Calculated properties

With r²SCAN, we obtain for GaSeTeTl (P4mm, no. 99) a near-Fermi-level density of states (DOS, window half-width ≈ 0.2 eV) of 0.366 states/eV per atom and a Fermi velocity averaged over the Fermi surface of 7.037 10⁵ m/s.
Calculations on GeSi3Sn2 (Imm2, no. 44) (under biaxial strain of -1% in the (001) plane) with RPBE (remark: doubtful) yield a near-Fermi-level density of states (DOS, window half-width ≈ 0.2 eV) of 0.068 states/eV per atom.
With PBEsol, we obtain for Nb2P4TaW (Amm2, no. 38) (constrained to the TaWMo2P4 lattice) a near-Fermi-level density of states (DOS, window half-width ≈ 0.2 eV) of 0.290 states/eV per atom.
With TPSS, we obtain for GaInN2 (P4/mmm, no. 123) (P = 10 GPa) (remark: doubtful) a near-Fermi-level density of states (DOS, window half-width ≈ 0.2 eV) of 0.078 states/eV per atom.
With vdW-DF-cx, we obtain for HfNTi (Cmmm, no. 65) a near-Fermi-level density of states (DOS, window half-width ≈ 0.2 eV) of 0.460 states/eV per atom.
With PBE, we obtain for CoIrMoNi (Pmmm, no. 47) a near-Fermi-level density of states (DOS, window half-width ≈ 0.2 eV) of 1.113 states/eV per atom and a Fermi velocity averaged over the Fermi surface of 2.308 10⁵ m/s.
Calculations on GeTh2 (I4/mcm, no. 140) with r²SCAN yield a near-Fermi-level density of states (DOS, window half-width ≈ 0.2 eV) of 0.614 states/eV per atom.
Calculations on HfCo2 (Fd-3m) with WC yield a near-Fermi-level density of states (DOS, window half-width ≈ 0.2 eV) of 1.346 states/eV per atom and a maximum spin magnetic moment on a single atom of 0.000 μ_B.
With PBEsol+D3(BJ), we obtain for Cu2In3 (C2/m) a near-Fermi-level density of states (DOS, window half-width ≈ 0.2 eV) of 0.358 states/eV per atom.
With vdW-DF-C09, we obtain for MgTa3 (Pm-3n, no. 223) a near-Fermi-level density of states (DOS, window half-width ≈ 0.2 eV) of 1.338 states/eV per atom.
With r²SCAN, we obtain for CuZn (Pm-3m) (on the lattice of AuZn) a near-Fermi-level density of states (DOS, window half-width ≈ 0.2 eV) of 0.271 states/eV per atom and a Fermi velocity averaged over the Fermi surface of 13.58 10⁵ m/s.
Calculations on Co6TaW (P-6m2, no. 187) (↑↓↑↓ spin stacking of (0001) planes) with PBE yield a near-Fermi-level density of states (DOS, window half-width ≈ 0.2 eV) of 0.998 states/eV per atom, a maximum spin magnetic moment on a single atom of 0.000 μ_B and an E − E(FM start) of 0.10 meV per Co atom.
Calculations on CHfNTi3 (Amm2, no. 38) with PBE yield a near-Fermi-level density of states (DOS, window half-width ≈ 0.2 eV) of 0.577 states/eV per atom.
Calculations on Ca3Zr3Sn2C2 (P-4m2) (-1% biaxial strain in the (100) plane) with PW91 yield a near-Fermi-level density of states (DOS, window half-width ≈ 0.2 eV) of 0.498 states/eV per atom.
With PBEsol, we obtain for CrNbSi (P-62m, no. 189) (+0.8% uniaxial deformation along [11-20]) a near-Fermi-level density of states (DOS, window half-width ≈ 0.2 eV) of 0.527 states/eV per atom, an E(ε) − E(0) of 0.718 meV atom⁻¹ and a longitudinal stress in uniaxial tension (+) or compression (−) of 2.241 GPa.
Calculations on Cr2HfMo4Nb (P4/mmm, no. 123) (+1% uniaxial deformation along [001]) with optB88-vdW (remark: doubtful: the average over energy may be far from the value at the Fermi level itself, and can even change the other way) yield a near-Fermi-level density of states (DOS, window half-width ≈ 0.2 eV) of 0.732 states/eV per atom.
With PBEsol, we obtain for Nb2Si (P-3m1, no. 164) a near-Fermi-level density of states (DOS, window half-width ≈ 0.2 eV) of 0.523 states/eV per atom, a Fermi velocity averaged over the Fermi surface of 5.727 10⁵ m/s, an intraband plasma frequency ω_p (isotropic average) of 5.489 eV, an ab-plane unscreened plasma frequency of 5.757 eV, a c-axis Drude plasma frequency of 4.910 eV and an orientation-averaged ρλ product of 11.03 10⁻¹⁶ Ω m².
Calculations on CuSe2 (Pnnm) (+1.6% biaxial strain in the (001) plane) with PBE+D3(BJ) yield a near-Fermi-level density of states (DOS, window half-width ≈ 0.2 eV) of 0.483 states/eV per atom.
Calculations on In2GaNAs2 (P3m1) with PBEsol yield a near-Fermi-level density of states (DOS, window half-width ≈ 0.2 eV) of 0.108 states/eV per atom.
Calculations on an isolated sheet of ReTe2 (rhenium ditelluride) with PBE yield a near-Fermi-level density of states (DOS, window half-width ≈ 0.2 eV) of 0.732 states/eV per atom and a mean in-plane stiffness (2D Young's modulus) of 8.08 N/m.
Calculations on AgAlLi2 (F-43m, no. 216) (constrained to the Li2AgSn lattice) with PBEsol yield a near-Fermi-level density of states (DOS, window half-width ≈ 0.2 eV) of 0.348 states/eV per atom and a Fermi velocity averaged over the Fermi surface of 9.563 10⁵ m/s.
In experiments on WN (phase not stated), the Young's modulus is 390 GPa (single crystal). With PBEsol, we obtain for WN (tungsten mononitride) (P6_3/mmc, no. 194) a near-Fermi-level density of states (DOS, window half-width ≈ 0.2 eV) of 0.392 states/eV per atom, a Fermi velocity averaged over the Fermi surface of 8.215 10⁵ m/s, a G_H of 252.0 GPa, a VRH Young's modulus of 628.3 GPa, a relative energy E_rel vs. the WC-type polymorph of -110.1 meV atom⁻¹ and an isotropic Poisson ratio (VRH) of 0.247.
With PBEsol, we obtain for CuSSeV (Pmm2, no. 25) (under biaxial strain of +0.5% in the (001) plane) a near-Fermi-level density of states (DOS, window half-width ≈ 0.2 eV) of 0.408 states/eV per atom, a Fermi velocity averaged over the Fermi surface of 2.548 10⁵ m/s, a degree of spin polarisation around E_F of 99.79 %, a maximum spin magnetic moment on a single atom of 1.821 μ_B, an E(ε) − E(0) of 0.200 meV atom⁻¹ and an average in-plane normal stress (+ tensile, − compressive) of 0.364 GPa.
Calculations on PtAg (P-6m2) (+0.75% uniaxial strain along [0001]) with PBEsol yield a near-Fermi-level density of states (DOS, window half-width ≈ 0.2 eV) of 0.388 states/eV per atom, a Fermi velocity averaged over the Fermi surface of 8.765 10⁵ m/s, an E(ε) − E(0) of 0.445 meV atom⁻¹ and a longitudinal stress in uniaxial tension (+) or compression (−) of 1.743 GPa.
Calculations on ZrMoP2 (Imm2) (+0.5% uniaxial strain along [001]) with PBEsol yield a near-Fermi-level density of states (DOS, window half-width ≈ 0.2 eV) of 0.288 states/eV per atom, an E(ε) − E(0) of 0.216 meV atom⁻¹ and a longitudinal stress in uniaxial tension (+) or compression (−) of 0.899 GPa.
Calculations on PtSi2Ti (Pmn2_1, no. 31) ((001)-plane biaxial strain: +3%, cell clamped out of plane) with PBE yield a near-Fermi-level density of states (DOS, window half-width ≈ 0.2 eV) of 0.416 states/eV per atom, an E(ε) − E(0) of 26.82 meV atom⁻¹ and an average in-plane normal stress (+ tensile, − compressive) of 8.678 GPa.
Calculations on CdHgS2 (P4/mmm, no. 123) (constrained to the MgHgS2 lattice) with PBE yield a near-Fermi-level density of states (DOS, window half-width ≈ 0.2 eV) of 0.253 states/eV per atom, a Fermi velocity averaged over the Fermi surface of 5.209 10⁵ m/s, a G_H of 29.34 GPa, a VRH Young's modulus of 79.43 GPa, an elastic stiffness coefficient c11 of 131.3 GPa and an elastic stiffness coefficient c12 of 73.78 GPa.
Calculations on Mo2ScV (P2/m, no. 10) (under biaxial strain of +3% in the (010) plane) with r²SCAN yield a near-Fermi-level density of states (DOS, window half-width ≈ 0.2 eV) of 0.936 states/eV per atom, a Fermi velocity averaged over the Fermi surface of 3.896 10⁵ m/s, an E(ε) − E(0) of 14.77 meV atom⁻¹ and an average in-plane normal stress (+ tensile, − compressive) of 4.223 GPa.
Calculations on As2Ga3Sb (P3m1, no. 156) (constrained to the In3As2Sb lattice) with rSCAN yield a near-Fermi-level density of states (DOS, window half-width ≈ 0.2 eV) of 0.044 states/eV per atom.
With PBEsol, we obtain for Ti4MoN5 (R-3m) (+2% biaxial strain in the (0001) plane) a near-Fermi-level density of states (DOS, window half-width ≈ 0.2 eV) of 0.480 states/eV per atom.
With r²SCAN, we obtain for C2ScTlZn (P-4m2, no. 115) (constrained to the ScZnInC2 lattice) (remark: doubtful) a near-Fermi-level density of states (DOS, window half-width ≈ 0.2 eV) of 0.068 states/eV per atom.
Calculations on CoFeLi2P2 (P-4m2, no. 115) (under biaxial strain of -0.5% in the (001) plane) with PBEsol (remark: doubtful: the average over energy may be far from the value at the Fermi level itself, and can even change the other way) yield a near-Fermi-level density of states (DOS, window half-width ≈ 0.2 eV) of 0.236 states/eV per atom.